Within DFT (r2SCAN), CuAl2-type Ta<sub>2</sub>Ni is found to have an enthalpy of formation of -0.25 eV atom⁻¹. Within DFT (r2SCAN), Zn<sub>2</sub>Ga<sub>3</sub>N<sub>4</sub> [Amm2] is found to have an enthalpy of formation of -0.35 eV atom⁻¹. Mn<sub>2</sub>C [Pnnm] was studied in DFT (r2SCAN), where its enthalpy of formation equals -0.08 eV atom⁻¹. Within DFT (r2SCAN), Cs<sub>12</sub>BaSn<sub>5</sub>I<sub>12</sub> [P3m1] is found to have an enthalpy of formation of -1.46 eV atom⁻¹. Within r2SCAN+U, FeAlV<sub>2</sub>O<sub>8</sub> [P-1] is found to have an enthalpy of formation of -2.40 eV atom⁻¹. ReRuAl [P4mm] was studied in DFT (PBEsol), where its enthalpy of formation equals -0.33 eV atom⁻¹. KZnGa3P4 [R3m] was studied in DFT (r2SCAN), where its enthalpy of formation equals -0.47 eV atom⁻¹. PaAsSe [P4/nmm] was studied in DFT (PBEsol), where its enthalpy of formation equals -1.16 eV atom⁻¹. Ga<sub>2</sub>HfO<sub>5</sub> [C2/m] was studied in hybrid DFT (HSE06), where its enthalpy of formation equals -2.53 eV atom⁻¹. Sc2SiS [I41/amd] was studied in DFT (r2SCAN), where its enthalpy of formation equals -1.44 eV atom⁻¹. Within DFT (r2SCAN), CdInGaGeN<sub>4</sub> [P2<sub>1</sub>] is found to have an enthalpy of formation of -0.23 eV atom⁻¹. CdIr<sub>3</sub>O<sub>8</sub> [Cmmm] was studied in DFT (r2SCAN), where its enthalpy of formation equals -0.89 eV atom⁻¹. Within DFT (PBEsol), PrCu2Al3 intermetallic [P6/mmm] is found to have an enthalpy of formation of -0.44 eV atom⁻¹. Within DFT (r2SCAN), AlSi<sub>4</sub>C<sub>4</sub>N [R3m] is found to have an enthalpy of formation of -0.54 eV atom⁻¹. Zn2CoGa3O8 [R-3m] was studied in DFT (r2SCAN), where its enthalpy of formation equals -1.88 eV atom⁻¹. TlIn<sub>7</sub>S<sub>8</sub> [R3m] was studied in r2SCAN+rVV10, where its enthalpy of formation equals -0.64 eV atom⁻¹. La3Bi3O11 [Pn-3] was studied in DFT (r2SCAN), where its enthalpy of formation equals -2.20 eV atom⁻¹. mercury beryllium telluride (HgBeTe2) [Pna21] was studied in r2SCAN+rVV10, where its enthalpy of formation equals -0.30 eV atom⁻¹. YInO3 [P63cm] was studied in DFT (r2SCAN), where its enthalpy of formation equals -2.86 eV atom⁻¹. Within BEEF-vdW, ordered K<sub>0.5</sub>Na<sub>0.5</sub>Au<sub>2</sub> [F-43m] is found to have an enthalpy of formation of -0.34 eV atom⁻¹. CsAgSiTe<sub>3</sub> [P222<sub>1</sub>] was studied in r2SCAN+rVV10, where its enthalpy of formation equals -0.40 eV atom⁻¹. Ti<sub>4</sub>Si<sub>2</sub>N<sub>7</sub> [P-3m1] was studied in DFT (PBEsol), where its enthalpy of formation equals -1.57 eV atom⁻¹. Within DFT (r2SCAN), Ta3WO [P4/mmm] is found to have an enthalpy of formation of -0.65 eV atom⁻¹. Within DFT (r2SCAN), rubidium niobate [Cm] is found to have an enthalpy of formation of -2.70 eV atom⁻¹. MoAl<sub>3</sub> [Immm] was studied in DFT (r2SCAN), where its enthalpy of formation equals -0.31 eV atom⁻¹. Hg<sub>4</sub>Cd<sub>4</sub>PoTe<sub>7</sub> [F-43m] was studied in r2SCAN+rVV10, where its enthalpy of formation equals -0.31 eV atom⁻¹. Within DFT (r2SCAN), CaAgTiNbO6 [#146] is found to have an enthalpy of formation of -2.75 eV atom⁻¹. Within DFT (r2SCAN), KBa<sub>3</sub>Bi<sub>2</sub>In<sub>2</sub>O<sub>12</sub> [R-3m] is found to have an enthalpy of formation of -1.88 eV atom⁻¹. Within DFT (r2SCAN), Be<sub>10</sub>O<sub>7</sub>N<sub>2</sub> [R3m] is found to have an enthalpy of formation of -2.49 eV atom⁻¹. Within vdW-DF-cx, 2H-tin disulfide is found to have an enthalpy of formation of -0.45 eV atom⁻¹. In experiments on it, the formation enthalpy is -167 kJ/mol (298 K). TaTcSi [P-62m] was studied in DFT (r2SCAN), where its enthalpy of formation equals -0.66 eV atom⁻¹. La4In3 [R-3] was studied in DFT (r2SCAN), where its enthalpy of formation equals -0.56 eV atom⁻¹.